Simulation summary

- BaCuIn (P-6m2, hexagonal): LDA elastic constant C13 34.41 GPa, elastic constant C33 47.25 GPa, elastic constant C44 18.46 GPa, Poisson's ratio (Hill average) 0.363, longitudinal speed of sound in a polycrystal 3.138 km/s, transverse speed of sound in a polycrystal 1.454 km/s
- NaMgBN2 (I-4m2, tetragonal): PBEsol elastic constant C13 53.42 GPa, elastic constant C33 109.9 GPa, elastic constant C44 7.45 GPa, Poisson's ratio (Hill average) 0.404